Calculated properties

- tetragonal rutile SnO$_{2}$, $\mathrm{Mn_{Sn}}$ center, charge +1, spin 2, about C2v symmetry, nucleus: Sn with 6 O at 2.05 to 2.11 Å, 3.7 Å from the atom with the most spin, mean of 4 alike: DD-PBE0 on HSE06 geometries net unpaired spin inside the atomic Voronoi polyhedron 0.001 electrons
- In_4 on TiN(111):NH, with NH in all sites of the next N layer, energetically best arrangement flat on the substrate: r2SCAN+rVV10 (remark: an idealized termination) shortest In-In distance in the cluster 3.18 Å, d$_{min}$ to surface N 2.35 Å, net atomic charge summed over the cluster, Bader method 2.55 e, total Hirshfeld spin moment of the cluster 0.0 μ_B, adhesion energy from a single-point free-cluster reference at the supported geometry (positive if bound) 3.26 eV
- hexagonal BN, $\mathrm{H_{i}}$ center, spin magnetic moments of 1 and 0 μB in charge states 0 and -1, respectively: r2SCAN meta-GGA (remark: one charge is never the lowest (negative U); such values missed their lab check) PL band width W(0 K) for electron capture by the 0 state 0.65 eV, emission linewidth at 0 K for hole capture by the -1 charge state 0.50 eV
- amorphous HfO$_{2}$ film with TiN(111) top and bottom electrodes and 5.2 × 10¹⁴ cm⁻² of extra oxygen, O atom (bonded to 3 Hf at 2.02 to 2.17 Å; 3.8 Å into the amorphous HfO2 from the electrode's outer plane) in a stack: r2SCAN ΔSCF (remark: atoms' shifts narrowly missed their lab check; one small model of the interface; the stack has a lower, rebuilt form; the shift's zero is unsure by a few tenths of an eV) O 1s binding energy shift relative to the average in amorphous HfO$_{2}$ at 3 to 5.5 Å from the metal -0.25 eV
- amorphous In-Ga-Zn-O (In:Ga:Zn = 2:1:1), O atom (bonded to 1 In, 1 Ga and 1 Zn; 3.36 Å from the defect) at an O vacancy (charge 0; the missing O was bonded to 1 In and 2 Ga; nearest metals In at 1.6 Å, Ga at 1.7 Å, Ga at 2.2 Å, Zn at 3.4 Å and Zn at 3.5 Å): LAK on r2SCAN geometries (remark: such values missed their lab check; a learned potential made the glass) C_Q (e²qQ/h) of ¹⁷O 5.64 MHz
- gas-phase reaction MoO2Br2 + SiH(OSiH3)3 → MoH(O)2Br + SiBr(OSiH3)3, second reactant: a molecular model of a hydride; surface modeled: silica: ωB97M-V//ωB97X-D3(BJ) (remark: not checked against measurements) Δ$_{r}$G(300 °C, 1 bar) 19.0 kJ/mol, Δ$_{r}$G(400 °C, 1 bar) 17.8 kJ/mol
- HCOOH* → HCO* + OH* on CO/Mo(321) (CO precoverage = 9.0 nm⁻²), surface cell area 1.11 nm²: harmonic transition-state theory on optB88-vdW//rev-vdW-DF2 (remark: the same calculation in rev-vdW-DF2 missed its lab check on clean surfaces' barriers; the layer rearranges into a higher form than its reference, and a lower one may exist; the layer has a lower arrangement that the search missed; the barrier may be too high, as the path starts above the reactants' lowest state; the search may have missed a lower arrangement of the layer) log10 of the reverse rate coefficient in s⁻¹ per surface site at 300 °C, for unit coverages of the reacting species -0.4
- an O vacancy with added 2 F near the interface of SiO2 on relaxed Si0.5Ge0.5(001), 0.0 Å into the amorphous SiO2 from interface 1: r2SCAN meta-GGA (remark: one site in one model; not checked against measurements) energy change upon passivation, with atoms supplied by or released as F$_{2}$ molecules and the Fermi energy at the center of the Si$_{0.5}$Ge$_{0.5}$ bandgap (negative when exothermic) -8.32 eV, passivation reaction energy (negative if exothermic) from 2 HF, releasing H2 (Fermi level at mid-gap of Si0.5Ge0.5) -2.69 eV
- Co (Fm$\bar{3}$m), kink on the close-packed B-type step (triangular microfacet) on the (111) surface, stepped and kinked (9 11 5) surface, not reconstructed, inter-kink distance = 6.1 Å, terrace width = 7.1 Å, at the Co site coordinated by 10 atoms within 2.94 Å: DFT (PBEsol) displacement u$_{⊥}$ from the bulk lattice site (normal to the vicinal plane, positive outwards) 0.02 Å, average bond length change relative to bulk -0.5 %, occupied d-band center relative to the Fermi level -2.14 eV, local magnetic moment 1.66 μ_B
- rhombohedral LaAlO3 (R-3c), interstitial H next to interstitial H, charge +2, Ci symmetry: PBEsol at r2SCAN's lattice 2nd-shortest H-O bond distance at the defect site 1.000 Å, H···O separation between the other hydrogen of the defect's pair and the closest acceptor it faces 1.8 Å, length of the shortest H–O bond at the defect center 1.000 Å, H···O distance from one of the defect's two H atoms to the nearest acceptor it faces 1.796 Å
- a single Sn adatom at a close-packed step of Ag(100): transition-state theory on r2SCAN+rVV10 (remark: this method missed its lab check on barriers; the prefactor is assumed, and may be tenfold off) Γ$_{ex}$ per path for step descent at 25 °C 3.4e+06 s⁻¹, Γ$_{ex}$ per path for step descent at 100 °C 5e+07 s⁻¹, Γ$_{ex}$ per path for step descent at 250 °C 1.1e+09 s⁻¹, Γ$_{ex}$ per path for step descent at 400 °C 5.9e+09 s⁻¹
- F/AlN(0001) at θ = 0.75 F per surface Al, Cl atom (bonded to Si) of intact adsorbed SiCl4, adsorbed at a surface density of 1.00 × 10¹⁴ per cm²: PBEsol ΔSCF on r2SCAN+rVV10 geometries (remark: its lab check passed, but had no case like this; the slab has an unscreened polarization field; the slab's own field lowers the top's lines by roughly 0.55 eV against the substrate's; at best metastable, as a reacted form is lower; a bond of the surface opens) Cl 2p3/2 binding energy (referenced to the vacuum level of the adsorbate-free surface, calibrated to one measured line) 206.94 eV
- hydroxylated α-Al2O3(0001), with 15.3 bridging OH per nm², band of the Hf-O stretch of O bonded to two Al and Hf (mixed with the Al-O stretch of O bonded to two Al and Hf; one mode per cell) at the reacting site after the step O-H* + HfBr4 → O-HfBr3* + HBr, 1.4 nm² cell: rev-vdW-DF2 (remark: not checked against measurements; the product may have lower forms) per-cell infrared absorption intensity for light polarized normal to the surface 130 km/mol
- thermal ALD of MoSi2 on Mo/Si-terminated tetragonal MoSi2(110) from MoCl4, then Si3H8, doses: 10 Pa for 2 s then 100 Pa for 10 s, with 5 s purges: a mean-field microkinetic model on r2SCAN+rVV10//rev-vdW-DF2 (worse than guessing on published processes) (remark: this model missed its lab check; no growth of MoSi2; that may be false, as this functional puts deposition too far uphill) net Mo growth per cycle at 100 °C 0.00 atoms/nm², net Si growth per cycle at 100 °C 0.00 atoms/nm², net Mo growth per cycle at 200 °C 0.011 atoms/nm², net Si growth per cycle at 200 °C 0.022 atoms/nm²
- 4H-SiC, vanadium substituting for Si next to As substituting for Si, 4H polytype, charge +1, spin 1/2, on the hexagonal site of Si and the quasi-cubic site of Si, about Cs symmetry, nucleus: Si with 4 C at 1.87 to 1.90 Å, 3.04 Å from the atom with the most spin: r2SCAN on HSE06 geometries net unpaired spin inside the atomic Voronoi polyhedron 0.013 electrons
- O at the Σ3 symmetric tilt GB (coherent twin, plane (112), axis [1$\bar{1}$0]) in bcc W, with 1.36 solute atoms per square nanometre: DFT (PBEsol) (remark: the same calculation in r2SCAN missed its lab check) solute segregation energy from its most stable site in bulk W to the most favourable segregation site (negative for exothermic segregation) -1.67 eV
- WSe$_{2}$, Se PKA, 2H polytype, 3 W bonds, 150-atom cell, 0 K, lattice relaxed with r2SCAN+rVV10, recoil direction [0.8 -1 0.2 -0.14], 60° from a bond, straight path passing 1.5 Å from the Se atom 3.0 Å ahead, single trajectory, initial kinetic energy 15.7 eV: r2SCAN molecular dynamics (remark: may be off, as a trajectory didn't conserve energy well) PKA displacement at t = 62.92 fs 2.80 Å, PKA displacement at t = 91.9 fs 3.55 Å, PKA displacement at t = 141.38 fs 3.90 Å, PKA displacement at t = 209.96 fs 3.69 Å, PKA displacement at t = 314.96 fs 3.49 Å, PKA displacement at t = 464.96 fs 3.72 Å
- ferroelectric LiTaO3 (R3c), Br on O's site: DD-RSH-CAM (remark: this method missed its lab check) (+3/+1) defect level above the top of the valence band 2.24 eV, (+3/+1) defect level below the bottom of the conduction band 4.30 eV, (+1/0) defect level above the top of the valence band 5.99 eV, (+1/0) defect level below the bottom of the conduction band 0.55 eV
- rock-salt MgO, $\mathrm{N_{O}}$ center, charge +4, Cs symmetry, local vibrational mode: the 4th highest of 4, mainly a stretch of Mg-N: r2SCAN meta-GGA (remark: its lab check passed, but had no case like this; may lie within the host's longitudinal optical band) change in harmonic vibrational frequency on ¹⁵N labelling of the ¹⁴N atom of the defect -5.7 cm-1, isotope shift of the harmonic wavenumber (²⁶Mg in place of ²⁴Mg at a Mg 1.96 Å from the defect's N) -7.3 cm-1
- subsurface O interstitial at the Ru(10$\bar{1}$5) stepped surface, weakest-bound O at 14.8 atoms/nm² (15/cell), most stable site at 2.15–4.3 Å depth, others still adsorbed: RPBE on rescaled rev-vdW-DF2 geometries (remark: the same calculation in rev-vdW-DF2 missed its lab check on pure metals) energy referenced to oxygen adsorbed on the surface 2.66 eV
- solid Fe(hfac)2(thf)2, molecular crystal, s.g. Pna2₁, 8 formula units per unit cell: r2SCAN+rVV10//rev-vdW-DF2 (remark: the same calculation in rev-vdW-DF2 missed its lab check on differences between like compounds) sublimation energy at 0 K without ZPE 166.8 kJ/mol, subl. enthalpy (298 K, ΔE$_{static}$ − 2RT approximation) 161.8 kJ/mol
- tetragonal TiPbO$_{3}$ (P4mm), $\mathrm{Ba_{Pb}}$ center, atoms exchanged with reservoirs of the pure elements: r2SCAN with HSE06 band edges (remark: not checked against measurements) formation energy (E$_{F}$ = E$_{g}$/2) -4.23 eV, stable charge state q at midgap E$_{F}$ 0.00 e
- bare GaSb(110) surface, recoil ejection of Sb from the surface, T = 0 K, cell area A = 1.58 nm², E$_{recoil}$ = 7.927 eV, outward and ⊥ surface, outermost Sb bound to 3 substrate Ga atoms, single trajectory: r2SCAN molecular dynamics ΔPE at 15.53 fs 0.68 eV, ΔPE at 32.18 fs 2.00 eV, ΔPE at 47.83 fs 3.08 eV, ΔPE at 69.57 fs 3.95 eV, ΔPE at 95.33 fs 4.69 eV, ΔPE at 125.38 fs 5.15 eV
- monoclinic Ga$_{2}$O$_{3}$, $\mathrm{O_{i}}$–$\mathrm{In_{Ga}}$ center, charge -1, spin 1/2, on the Ga site with 6 O at a mean 2.00 Å, about C1 symmetry, nucleus: O with 2 Ga at 2.02 to 2.10 Å, 2 O at 2.15 to 2.16 Å and 1 In at 2.29 Å, part of the defect and with the most spin: PBEsol on HSE06 geometries (remark: this charge is never the stable one) ¹⁷O isotropic hyperfine coupling constant -24.0 MHz, ¹⁷O dipolar hyperfine coupling T (A∥ = a$_{iso}$ + 2T) -92.7 MHz, ¹⁷O quadrupole coupling constant -7.46 MHz, net unpaired spin inside the atomic Voronoi polyhedron 0.564 electrons